Simulation summary

Calculations on Ni2Pt3Ru5 (space group No. 10) with LDA yield a mean bond length between the Ru site and its 12 nearest neighbours of 2.649 angstrom.